Computed values

- (0001)-oriented β-Si3N4 with 6.0 NH2 and 6.0 NH surface species per nm², band of the antisymmetric Si-N stretch of NH bonded to two Si (one mode per cell) at the reacting site after the step N-H* + SiMe3Cl → N-SiMe2Cl* + CH4, supercell cross-section 1.5 nm²: rev-vdW-DF2 (remark: the product may have lower forms) mean length of the stretching bonds 1.718 Å
- HfGeTe [P4/nmm]: DFT-r2SCAN lattice constant a 3.731 Å, lattice constant c 10.248 Å; vs expt.: a = 3.87, c = 8.5 Å (tetragonal)
- amorphous SiO2 with 1.4 free OH per nm², etch step (*O)3Si(OH) + HF(g) → (*O)2SiF(OH) + *OH (HF breaking the Si-O back bond), at the Si that starts bonded to O at 1.62, O at 1.64, O at 1.64 and O at 1.66 Å, whose 1.64 Å bond breaks, 1.45 nm² cell: HSE06-D3(BJ)//r2SCAN+rVV10 with a ωB97M-V cluster correction (remark: not checked against measurements; one patch of a glass that a learned potential made; one site of one small amorphous model; the surface is metastable, as it has a lower form) reaction energy (from the separated reactants to the product) -0.04 eV
- amorphous In-Zn-O with In:Zn = 1:1, Zn atom (bonded to 4 O; 2.59 Å from the defect) at an O vacancy holding two H (charge 0; as two H on metals; the missing O was bonded to 4 In; nearest metals In at 2.1 Å, In at 2.2 Å, In at 2.2 Å, In at 2.3 Å and Zn at 3.5 Å): DFT-r2SCAN (remark: not checked against measurements; a learned potential made the glass; with the core hole its sign may differ) initial-state Zn 1s binding-energy shift (relative to its element's mean in the defect-free film) -0.02 eV, initial-state Zn 1s binding-energy shift (relative to the same atom without the defect) 0.02 eV
- electron-attachment-induced fragmentation of an isolated (LiCl)2 cluster into LiCl⁻ and LiCl: CCSD(T)//ωB97X-D3(BJ) (remark: not checked against measurements) thermochemical threshold energy at 0 K 1.59 eV
- splitting of a free COCl2 molecule into neutral CCl2 and O fragments: ωB97M-V//ωB97X-D3(BJ) (remark: not checked against measurements) bond dissociation energy at 0 K 7.18 eV
- CH3CCCCH2* + O* -> CH3CCCCH* + OH* on Mo (110): harmonic transition-state theory on rev-vdW-DF2 (remark: this method missed its lab check on barriers) log10 of the forward rate constant in s⁻¹ (200 °C, per site at unit coverages) 1.3, log10 of the forward rate constant in s⁻¹ (300 °C, per site at unit coverages) 3.3, log10 of the forward rate constant in s⁻¹ (400 °C, per site at unit coverages) 4.8, log10 of the backward rate constant in s⁻¹ (300 °C, per site at unit coverages) 6.9
- Al3Sc(111) slab with one B atom substituted at the Al site 4.9 Å below its Al/Sc-terminated surface: RPBE on rescaled rev-vdW-DF2 geometries (remark: the same calculation in rev-vdW-DF2 missed its lab check on pure metals) substitution energy (B taken from gaseous BH3 minus 3/2 H2, Al returned to solid Al) 1.26 eV
- aqueous equilibrium [CeF5]²⁻ + F⁻ ⇌ [CeF6]³⁻: ωB97M-V/SMD//B3LYP-D4 with no outer waters (remark: this method missed its lab check; the method's mean absolute error on like measurements is 8.1 log units) log10 of the binding constant at 25 °C 6.0, standard Gibbs energy of reaction at 25 °C -34.3 kJ/mol
- Gd,Ta:HfO2, orthorhombic Pbcn, 3.12% Gd + 3.12% Ta on cation sites, cell and ions relaxed to zero stress, single Hf30GdTaO64 SQS cell: HSE06 on r2SCAN+rVV10 geometries (remark: not checked against measurements; 4f levels left out) computed band gap (counting any defect levels) 6.0 eV
- gaseous BCl3(NMe3), name: trichloro(trimethylamine)boron: ωB97M-V//ωB97X-D3(BJ) (remark: not checked against measurements; the ion is at best metastable; a dipole-bound anion wouldn't show in this basis) adiabatic electron affinity (the anion is in loosely held pieces) -0.71 eV
- bare Ru(0001) surface, ordered monolayer of the alkyne C20H38 (R-C≡CH → RCC* + ½ H2, R = octadecyl), coverage 5.29 molecules nm⁻², 1 per surface cell: rev-vdW-DF2 (remark: this kind of calculation missed its lab check; such tilts were far too large) tilt of the tails from the surface normal 2 degrees
- vapor-phase ligand metathesis of Ga(CH3)3 with BCl3 giving Ga(CH3)2Cl and BCl2CH3: transition-state theory with Eckart tunneling on CCSD(T)//ωB97X-D3(BJ) (remark: not checked against measurements; its basis overbinds saddles with such heavy atoms, so the barrier is probably too low) log10 of the rate constant in cm³ molecule⁻¹ s⁻¹ (100 °C, high-pressure limit) -18.4, log10 of the rate constant in cm³ molecule⁻¹ s⁻¹ (200 °C, high-pressure limit) -17.5, log10 of the rate constant in cm³ molecule⁻¹ s⁻¹ (300 °C, high-pressure limit) -17.0, log10 of the rate constant in cm³ molecule⁻¹ s⁻¹ (400 °C, high-pressure limit) -16.5
- interstitial H near Si3N4-covered polar faces of GaN, 5.4 Å into the GaN from interface 2, the N face, (000-1), of GaN against Si3N4, bonded to 1 Ga + 1 N at charge +1, bonded to 3 Ga at charge -1, Fermi level at the VBM of GaN, against H2 molecules: DFT-HSE06 (remark: one site in one model; the H stays a proton, with its electrons on the stack's own atoms; not checked against measurements) formation energy (charge 0) 2.91 eV
- beta-Ga2O3 [C2/m], Cr on Ga's site, charge 0, spin 3/2, on the Ga site with 6 O at a mean 2.00 Å, about Cs symmetry, nucleus: Ga with 4 O at 1.83 to 1.87 Å, 3.34 Å from the atom with the most spin, mean of 2 alike: DD-PBE0 on HSE06 geometries quadrupole coupling eQVzz/h of ⁶⁹Ga 15.4 MHz, net spin on the atom (in its Voronoi cell) 0.002 electrons
- CuCl2(001), reaction Cu* + CH3CN(g) → Cu(CH3CN)* at a top Cu atom (originally bonded to 4 Cl), 1.67 nm^2 surface supercell: rev-vdW-DF2//r2SCAN+rVV10 (remark: not checked against measurements; a lower magnetic state may exist; a state may be metastable; another spin state is close in energy; includes a change of distant moments; its electronic state is in doubt) reaction energy of the ligand's uptake -0.30 eV
- the gas-phase reaction Ge(NH2)4 → Ge(NH2)3 + NH2: ωB97M(2)//PBE0-D3(BJ) (remark: not checked against measurements) bond dissociation enthalpy at 298 K 377.4 kJ/mol
- Si (elemental silicon), vacancy–O defect pair (V_Si–O_i), charge -1, spin 1/2, about C2v symmetry, nucleus: Si with 4 Si at 2.35 to 2.36 Å, 3.94 Å from the atom with the most spin, mean of 4 alike: PBEsol on HSE06 geometries net spin on the atom (in its Voronoi cell) 0.017 electrons
- a-InGaZnO4 (low density, 5.53 g/cc), O atom (bonded to 2 In, 1 Ga and 1 Zn at 1.92 to 2.29 Å), defect-free, melt-quenched sample 2: LAK on r2SCAN geometries (remark: such values missed their lab check; a learned potential made the glass) quadrupole coupling C_Q of ¹⁷O -1.82 MHz
- thermal ALD of Ir on Ir(111) from IrCl(CO)3, then O2, then NH3, doses: 10 Pa for 2 s then 100 Pa for 10 s then 100 Pa for 10 s, with 5 s purges: a mean-field microkinetic model on RPBE//rev-vdW-DF2 (worse than guessing on published processes) (remark: this model missed its lab check; the model has no sink for the precursor's carbon, so any that stays limits growth; etching; that may be false, as this functional puts deposition too far uphill; etching may be this functional's error) net Ir growth per cycle (200 °C) -30 atoms/nm², net Ir growth per cycle (300 °C) -12000 atoms/nm², net Ir growth per cycle (400 °C) -48000 atoms/nm²
- splitting of an adsorbed N2 molecule into 2 N adatoms on W(110): optB88-vdW//rev-vdW-DF2 (remark: not checked against measurements) reaction energy (each species adsorbed separately) -2.24 eV
- reactant complex of the gas-phase protolysis Cu(iPr-amd) + HCOOH → Cu(HCOO) + HiPr-amd, singlet; HiPr-amd: N,N'-diisopropylacetamidine, iPr-amd: N,N'-diisopropylacetamidinate: r2SCAN-D4//ωB97X-D3(BJ) (remark: not checked against measurements) enthalpy at 298 K relative to the separated reactants -97.8 kJ/mol
- Pca2_1 HfO2 (101) slab in vacuum (8 cation layers), ε_biaxial = -1.5%, bare slab, polar axis ∥ [001], +/− faces defined by as-cut P: r2SCAN+rVV10 (remark: not checked against measurements; the film left that phase as it relaxed, and what it became depends on the search) mean bond length of O bound to 2 cations (at the polarization's negative face) 1.98 Å, mean Bader charge of O bound to 2 cations (at the polarization's negative face) -1.23 e, mean bond length of O bound to 3 cations (at the polarization's negative face) 2.10 Å, mean Bader charge of O bound to 3 cations (at the polarization's negative face) -1.30 e
- wurtzite GaN [P63mc], Y on Ga's site, in its lowest form at each charge: DFT-HSE06 (remark: not checked against measurements) change in formation energy at a hydrostatic volume change of -1.5% (charge 0) 212 meV, change in formation energy at a hydrostatic volume change of +1.5% (charge 0) -206 meV, change in formation energy at -2% biaxial strain in the (001) plane (charge 0) 491 meV, change in formation energy at +2% biaxial strain in the (001) plane (charge 0) -516 meV, change in formation energy at -1% strain under uniaxial stress along [100] (charge 0) 85 meV, change in formation energy at +1% strain under uniaxial stress along [100] (charge 0) -90 meV
- gaseous IrF3Cl, name: chlorotrifluoroiridium: binary-encounter-Bethe (BEB) theory on Hartree-Fock orbitals with an ωB97M-V threshold (remark: not checked against measurements; Hartree-Fock's electronic state may differ from DFT's) total electron-impact ionization cross section at 200 eV 8.30 Å², total electron-impact ionization cross section at 500 eV 5.36 Å², total electron-impact ionization cross section at 1000 eV 3.38 Å²
- Al (aluminium) [Fm-3m], substitutional In dopant (In_Al): PBEsol + defect scattering theory residual resistivity in the dilute limit 0.271 μΩ cm per at.%
- 4H-carborundum, C vacancy (V_C), 4H polytype, charge -1, spin 1/2, on the quasi-cubic site of C, about Cs symmetry, nucleus: Si with 3 C at 1.88 to 1.93 Å, with the most spin, mean of 2 alike: DFT-HSE06 (remark: the isotropic part lacks core polarization) isotropic ²⁹Si hyperfine coupling a -294 MHz, axial ²⁹Si hyperfine coupling b (A∥ = a + 2b) -28.6 MHz
- polar orthorhombic (Pca21) Hf0.5Zr0.5O2 with Ge on 6.25% of the cation sites, (111) film at -1% biaxial strain, one quasi-random Hf15Zr15Ge2O64 cell: DFT-r2SCAN (remark: not checked against measurements) mean static permittivity (at fixed strain) 24.8, static permittivity normal to the film (at fixed strain) 26.6, mean optical permittivity 4.82, static permittivity along the long axis a (at fixed strain) 19.5, static permittivity along b (at fixed strain) 27.1, static permittivity along the polar axis c (at fixed strain) 27.7
- amorphous 3:1:2 indium-gallium-zinc oxide, Zn atom (bonded to 4 O; 3.21 Å from the defect) at an O vacancy (charge +2; the missing O was bonded to 3 In and 1 Ga; nearest metals Ga at 2.2 Å, In at 2.3 Å, In at 2.4 Å, In at 2.5 Å and Zn at 3.2 Å): DFT-r2SCAN (remark: such values missed their lab check; a learned potential made the glass) quadrupole coupling C_Q of ⁶⁷Zn 19.7 MHz, field-gradient asymmetry η 0.63
- gaseous MoO2Et, name: ethyldioxomolybdenum: ωB97M-V//ωB97X-D3(BJ) change in the cation's energy on relaxing from the neutral's geometry -0.17 eV, change in the anion's energy on relaxing from the neutral's geometry (the anion is rearranged) -1.30 eV
- Ba-substituted perovskite SrTiO3 (1 Ba on Sr sites per 4 formula units), (110) film clamped to the lattice of SrRuO3, space group Pm, pseudocubic axes a ≤ b, single domain at 0 K and fixed strain: DFT-PBEsol (remark: the same calculation in r2SCAN+rVV10 missed its lab check; functionals give different space groups; for one orientation of the dopants; seems to include a switch that may be irreversible; the cell is polar, so this may be a frozen ferroelectric's response; omits the quantum motion that keeps real SrTiO3 non-polar) permittivity between fields of ±1 MV/cm (normal to the film) 342, polarization induced by 1 MV/cm (normal to the film, in the stiffer sense) 6.98 μC/cm², energy density stored at 1 MV/cm (normal to the film, in the stiffer sense) 3.17 J/cm³
- freestanding Hf0.5Zr0.5O2 membrane with (111) faces and 2 cation layers, derived from the monoclinic P21/c polymorph, alternating planes of hafnium and zirconium, lateral lattice allowed to relax, areas as originally cut, pristine surfaces: r2SCAN+rVV10 (remark: not checked against measurements; the film left that phase as it relaxed, and what it became depends on the search) spacing between cation layers 1 and 2 (counted from the surface, mean of both faces) 3.056 Å